crystal, symmetry, method, plasma frequency ωp [eV], √⟨v_F²⟩ [×10⁵ m/s], electrical resistivity times electron MFP [×10⁻¹⁶ Ω m²], lowest plasma frequency ωp [eV], "ωp,max [eV]", product of resistivity and electron mean free path along the most favourable axis [×10⁻¹⁶ Ω m²]
tetragonal LaRh4Ge6, "I-42m, no. 121", r2SCAN meta-GGA, 2.82, 4.19, 27.7, 0.96, 3.38, 19.4
BaYZn2, P4/mmm, r2SCAN meta-GGA, 4.08, 5.03, 15.4, 3.19, 4.46, 12.8
Ca3Mg3Zn8, Immm, r2SCAN meta-GGA, 4.53, 6.16, 15.7, 3.95, 5.14, 12.6
hexagonal Mg3Al4Ge2, "P-62m, no. 189", r2SCAN meta-GGA, 5.66, 8.16, 13.5, 4.95, 6.86, 9.89